Computed values

compound & case & theory & remark & energy of the transition state relative to the neutral dangling bond alone and HF in the gas [eV] \\
\hline
a Si dangling bond (backed by three O) near the interface of SiO2 on Si(001) (model 4) & 3.3 Å into the amorphous SiO2 from interface 1, total charge 0, reaction: Si• + HF → Si-F + H & r²SCAN+rVV10 & one path at one site in one model; the released atom ends up bonded, not free; not checked against measurements & 0.33 \\
dangling bond on an In atom bonded to two As and one O, close to the interface of In-terminated InAs(001) with Al2O3 & 0.7 Å into the InAs from interface 2, the lower cation-terminated (001) face of InAs against Al2O3, total charge 0, reaction: among the atoms of In• + HF, a step that breaks In-As and F-H and forms In-O, In-H and Al-F & HSE06 & one path at one site in one model; a more direct path may be much lower; not checked against measurements & 1.24 \\
a Si dangling bond (backed by two N and one O) near the interface of Si2N2O on Si(001) & 3.4 Å into the amorphous Si2N2O from interface 2, total charge 0, reaction: Si• + HF → Si-F + H & HISS & one path at one site in one model; the released atom ends up bonded, not free; an end point may not be fully relaxed; more than one step, with one saddle converged; not checked against measurements & 1.64 \\